{"compound": "Br-covered Re(0001) (3.8 Br atoms per nm² on the terrace)", "system": "etch step *ReBr + *Br → ReBr2(g) (the Re is an adatom, and takes Br from the terrace), 1.05 nm² surface cell", "method": "r²SCAN+rVV10", "r(Re-Br) at the TS, bond formed [Å]": 2.64, "length of the shortest of 3 scissile Re-Br bonds in the transition-state geometry [Å]": 3.13, "length of the longest of 3 scissile Re-Br bonds in the transition-state geometry [Å]": 4.95, "lower bound on the imaginary-mode wavenumber of the transition state [1/cm]": 32}